Compound; Space group; Theory; Transverse acoustic velocity v_T in polycrystalline form [km s⁻¹]; Debye temperature from elastic constants [K]
SnSiO4; P2221; GGA-PBEsol; 2.276; 288.8
BePb3S4; C2/m, No. 12; r²SCAN; 1.666; 185.6
ordered Cs0.5RbK0.5AuBi; Pm, No. 6; MACE-MPA-0+D3(BJ) (machine-learned potential); 1.022; 101.8
LaLuPt2; Amm2; GGA-PBEsol; 1.583; 188.5
MgZn5S2Te4; Cm; GGA-PBEsol; 2.172; 246.0
Li2RbPSe2S2; Fmm2; PET-OMat-S (machine-learned potential); 2.079; 236.6
ordered Ti3Al0.5Ga0.5C; Fm-3m, No. 225; PET-OMAD-S (machine-learned potential); 4.238; 580.5
Sc2NiBi; Amm2, No. 38; GGA-PBEsol; 2.449; 297.1
Sn2GeSi5; P-42m; HISS; 3.798; 437.2
Be2SnPbSb4; I-4; PET-OMAD-S (machine-learned potential); 1.956; 214.0
Cd2Al2SiGeN6; P1; SevenNet-l3i5 (machine-learned potential); 3.951; 572.2
Li2In2S3Se; C2; GGA-PBEsol; 2.034; 237.8
Mg2CdIr9; Imm2; MACE-MPA-0 (machine-learned potential); 2.317; 313.9
ordered Cs0.5Rb0.5PbCl3; Pmn21, No. 31; GGA-PBEsol; 1.335; 140.6
In3AlGa2P5Bi; Cm, No. 8; PET-OMAD-S+D3(BJ) (machine-learned potential); 2.350; 272.9
ordered KLiSe0.5S0.5; Imma, No. 74; LDA; 2.675; 319.8